| compound | space group | case | theory | remark | result | observed |
|---|---|---|---|---|---|---|
| ordered Mg₂.₅Cd₂.₅Y | Pmmm | superlattice with 1/1 periodicity | DFT (PBEsol) | - | formation energy -0.2 eV per atom | - |
| Ti2MoRu4Ag | P4/mmm | - | r2SCAN meta-GGA | - | volume 15 Å³ per atom | - |
| MnVRh₂ | P4/mmm | superlattice with 1/1 periodicity | PBEsol+DMFT | not the ground state | largest lasting moment of a d shell in the paramagnet 3.490 μB; largest instantaneous moment of a d shell 3.671 μB | - |
| Rb2MnCl4 | I4/mmm | - | MGGAC | not the ground state | largest spin moment on one atom 4.580 μB | ordered moment = 4.4 μB (tetragonal, for Mn, 4.2 K) |
| YAuO₂ | P6₃/mmc | - | mBJ | doubtful | hole mass (harmonic mean over directions) 0.845 m_e | - |
| Cu₆InSn | P6̄m2 | superlattice with 1/1 periodicity | SevenNet-0 (machine-learned potential) | - | elastic Debye temperature 193.0 K | - |
| BaPbTi₂O₆ | P4mm | superlattice with 1/1 periodicity | DFT-LDA | - | volume 12 Å³ per atom | - |
| ScZrP₂ | R3̄m | - | PET-OMat-S (machine-learned potential) | - | elastic constant C44 90.85 GPa; Poisson's ratio (Hill average) 0.254; longitudinal speed of sound in a polycrystal 6.789 km/s; transverse speed of sound in a polycrystal 3.899 km/s; elastic Debye temperature 486.9 K | - |
| Pd₃CuIn | C2/c | - | r2SCAN-L | doubtful: it includes the strain energy of another functional's geometry | formation energy -0.3 eV per atom | - |
| MoCr₅AlGa | P4̄m2 | superlattice with 2/2 periodicity | TM | - | calculated band gap 0.0 eV | - |
| CuGeAsTe | R3m | - | PET-OMat-S (machine-learned potential) | - | volume 25 Å³ per atom | - |
| BaNiRuGe₂ | I4̄m2 | - | DFT (PBEsol) | - | formation energy -0.5 eV per atom | - |
| InGa₂AsPSb | Pmn2₁ | superlattice with 2/2 periodicity | PET-MAD-S 1.6 (machine-learned potential) | - | shear modulus (Hill average) 32.75 GPa; Young's modulus (Hill average) 82.65 GPa; Poisson's ratio (Hill average) 0.262; Vickers hardness (empirical estimate) 4.945 GPa; longitudinal speed of sound in a polycrystal 4.401 km/s; transverse speed of sound in a polycrystal 2.500 km/s | - |
| Ta4ReWCr2 | Pmm2 | - | HSE06 hybrid DFT | - | calculated band gap 0.0 eV | - |
| ordered CaMo₀.₅W₀.₅O₄ | P2/c | superlattice with 2/2 periodicity | r2SCAN meta-GGA | - | hole mass (harmonic mean over directions) 2.196 m_e | - |
| TaTiIr₂Rh₂Zn₂ | P4̄m2 | superlattice with 1/1 periodicity | AM05 | doubtful: the average over energy may be far from the value at the Fermi level itself, and can even change the other way | density of states within about 0.4 eV of the Fermi level 0.315 states/eV per atom | - |